Calculated properties

## Rb2PbSnO3 [R3m]
r2SCAN with spin-orbit coupling results
single-axis spin fraction at the valence band edge in r²SCAN: 50 %
valence-band-edge valley splitting calculated with r²SCAN: 0.000 meV